Simulation summary

| compound | space group | case | theory | remark | result |
|---|---|---|---|---|---|
| Y₄Cu₂Cd₃ | P2/m | - | r2SCAN meta-GGA | - | shear modulus 26 GPa; Young's modulus 68 GPa |
| BaCdPF | P4/nmm | - | Boltzmann equation in r2SCAN | - | share of the lattice thermal conductivity that is tunnelling between modes at 300 K by the Boltzmann equation in r2SCAN 3.21 %; ratio of the best direction's lattice thermal conductivity to the worst's at 300 K by the Boltzmann equation in r2SCAN 1.83; lattice thermal conductivity in its worst direction at 300 K by the Boltzmann equation in r2SCAN 2.77 W/(m K); mean width of the phonons, as a share of their frequency, at 300 K by the Boltzmann equation in r2SCAN 2.13 %; mean lattice thermal conductivity in r2SCAN at 300 K 4.3 W/(m K) |
| Tb₂Ni₂Zn | Immm | - | r2SCAN meta-GGA | - | energy of formation -0.46 eV per atom |
| YInO3 | I212121 | - | HSE06 hybrid DFT | - | net moment 0.00 μB per atom |
| Mg15Cd | P-6m2 | - | r2SCAN meta-GGA | - | net moment 0.00 μB per atom |
| Pt3GaB | Cmcm | - | r2SCAN meta-GGA | - | energy of formation -0.38 eV per atom |
| Th₅Ge₄Te | Immm | - | r2SCAN+rVV10 | - | plasma frequency along a 3.20 eV; plasma frequency along b 3.70 eV; plasma frequency along c 2.35 eV; highest plasma frequency of any direction 3.70 eV |
| La₂IrO₆ | P2₁/c | - | Meep, on r2SCAN with the gap of HSE06 | - | wire-grid extinction ratio at 248 nm 3.5 dB; wire-grid transmittance at 248 nm 78 % |
| Ca3Cu4Zn4 | Immm | (121) surface | r2SCAN meta-GGA | - | work function 3.40 eV |
| AgMg₂GaSe₄ | I4̄2m | - | Boltzmann equation in r2SCAN | - | share of the lattice thermal conductivity that is tunnelling between modes at 300 K by the Boltzmann equation in r2SCAN 3.72 %; ratio of the best direction's lattice thermal conductivity to the worst's at 300 K by the Boltzmann equation in r2SCAN 1.05; lattice thermal conductivity in its worst direction at 300 K by the Boltzmann equation in r2SCAN 2.44 W/(m K); mean width of the phonons, as a share of their frequency, in r2SCAN at 300 K 1.9 %; mean lattice thermal conductivity at 300 K by the Boltzmann equation in r2SCAN 2.52 W/(m K) |
| GaOF | Pmn2₁ | - | r2SCAN meta-GGA | with a line 77% as strong at 176 cm⁻¹ | strongest Raman line between 120 and 400 cm⁻¹ 288 cm⁻¹ |
| Y₂MgNi₂ | P4/mbm | spin-orbit: if heavy | r2SCAN meta-GGA | - | logarithmic mean energy of the phonons that couple in r2SCAN, with any correction for spin-orbit coupling 13.3 meV; London penetration depth without defects in r2SCAN, with any correction for spin-orbit coupling 67 nm; coherence length without defects in r2SCAN, with any correction for spin-orbit coupling 969 nm; product of λ and the phonons' mean square energy 99 meV² |
| AgBi3O6 | P2/m | (111) surface | r2SCAN meta-GGA | perhaps lowered by a distortion | surface energy 0.37 J/m² |
| Sr₂Si₅N₈ | Pmn2₁ | - | r2SCAN+rVV10 | - | shear modulus 98 GPa; Young's modulus 246 GPa |
| TiCuSiAs | P4/nmm | - | r2SCAN meta-GGA | - | volume 14.6 Å³ per atom |
| NaLuTe₂ | R3̄m | - | r2SCAN+rVV10 | - | energy of formation -1.49 eV per atom |
| (105)-oriented Mn₄RuGa₅ surface | P4/mmm | - | r2SCAN meta-GGA | - | work function 4.52 eV |
| cesium hydrosulfide (CsSH) | I4/m | (211) surface | r2SCAN meta-GGA | - | surface energy 0.17 J/m² |
| Ca₆ZrS₈ | Fm3̄m | - | HSE06 hybrid DFT | - | calculated band gap 3.08 eV |
| CrB-type CaSi | Cmcm | - | r2SCAN meta-GGA | - | spin polarisation of the current, negative for the minority spin 0.00 %; lowest plasma frequency of any direction 1.93 eV; highest plasma frequency of any direction 3.32 eV; resistivity times mean free path 31.0 10⁻¹⁶ Ω m²; resistivity times mean free path, along the best axis 22.0 10⁻¹⁶ Ω m²; resistivity times mean free path, along the worst axis 51.8 10⁻¹⁶ Ω m² |
| (221)-oriented CsCl-type HfCo surface | - | - | r2SCAN meta-GGA | - | surface energy 2.49 J/m² |
| KZnAs | P6₃/mmc | - | HSE06 hybrid DFT | - | calculated least direct gap 1.16 eV |
| Y3Pt2Ga9 | Immm | - | r2SCAN meta-GGA | - | width of the hyperbolic range of photon energy 0.00 eV; chroma C* 1; lightness L* 80; redness a* 1; yellowness b* 0.3; least plasma energy over polarisations 2.77 eV |
| AgZn₂GaS₄ | I4̄2m | - | r2SCAN's bands fitted to HSE06's (with spin-orbit coupling) | - | band gap of the bands used, in HSE06 with spin-orbit coupling 2.77 eV |